DFT results

TiNb2Te2Se4 [Cm, #8]
functional: r2SCAN+rVV10
unsigned on-site spin magnetic moment (Nb, w/ SOC): 0.52 μB
net spin moment μ_S from a spin-orbit calculation: 1.61 μB per formula unit

TbWO4Br [P-1, #2]
functional: r2SCAN
V/N: 18.0 A^3/atom

C2H6Br3InSe [Pnma]
functional: r2SCAN+rVV10
m*_h,∥c: 1.1 m_e
hole effective mass along [010]: 8.3 m_e
effective mass of holes in the a direction: 18 m_e

K6SBr2Cl2 [C2/m, #12]
functional: r2SCAN+rVV10
effective mass of electrons: 0.58 m_e

Ag3MoI2Cl6 [C2/m, #12]
functional: r2SCAN+U+rVV10
first-neighbor distance r(Mo–Cl): 2.38 Å
first-neighbor distance r(Ag–I): 2.76 Å

TaNbRhPt [Pmmm, #47]
functional: r2SCAN
theoretical E_gap: 0.00 eV

K2BrCl [R-3m]
functional: r2SCAN+rVV10
V/N: 32.6 A^3/atom

Ti3Rh2Cu [Cmmm, #65]
functional: r2SCAN
lightness (L*): 70
CIE 1976 a* coordinate: 6
CIELAB b*: -1
CIELAB chroma: 6

HfTi2Ni2Pd2As4 [Pm, #6]
functional: r2SCAN
Bader partial charge averaged over Hf sites: 1.74 e
Bader partial charge averaged over Ti sites: 1.44 e
Bader partial charge averaged over Ni sites: -0.14 e
Bader partial charge averaged over Pd sites: -0.51 e
Bader partial charge averaged over As sites: -0.83 e

Sr2Au2In [C2/c, #15]
functional: r2SCAN
lightness (L*): 84
CIE 1976 a* coordinate: 2
CIELAB b*: 5
CIELAB chroma: 5

BaPdZn [P-6m2]
functional: r2SCAN
V/N: 26.6 A^3/atom

LaMgAu4Sn2 [R-3m, #166]
functional: r2SCAN
wavelength at the reflectance minimum: 470 nm
R_min at the reflectivity dip: 56 %

Hf9W4Se [P63/mmc]
functional: r2SCAN
bulk modulus B_0: 141 GPa

BaLa2Ni [R3m, #160]
functional: r2SCAN
absorption cross section per unit volume of a small sphere in water from 400 to 700 nm: 25 μm²/μm³
absorption cross section per unit volume of a small sphere in water from 700 to 1350 nm: 6.3 μm²/μm³

pyrochlore Ho2Sn2O7, Mössbauer signal from 119Sn nuclei
functional: r2SCAN
tin isomer shift referenced to SnO2 or CaSnO3: 0.11 mm/s
quadrupole splitting ΔE_Q of Sn: -0.84 mm/s
zz component of the Sn electric-field-gradient tensor in its principal axis system: 10.2 ×10²¹ V/m²
(V_xx − V_yy)/V_zz at the Sn site: 0.00

Zr3Ni4Ge4 [Immm, #71]
functional: r2SCAN
avg. Im ε_inter for λ from 800 to 2500 nm: 32